Computed values

| formula | case | functional | remark | Fermi-referenced Mo 3d5/2 XPS binding energy calibrated to a single measured peak [eV] | Mo 3d5/2 binding energy shift relative to the substrate peak [eV] |
|---|---|---|---|---|---|
| bare (110)-oriented molybdenum surface | surface Mo atom (bonded to 10 Mo, and to C and F of the adsorbate; level with the adsorbate-free surface's top heavy atom; one of 3 alike) beside reacted hexafluorobutadiene (split into C4F4 (on Mo) and 2 × F (on Mo)), coverage = 0.89/nm2 | RPBE ΔSCF on r2SCAN+rVV10 geometries | its lab check passed, but had no case like this; other products may be lower | 227.86 | -0.04 |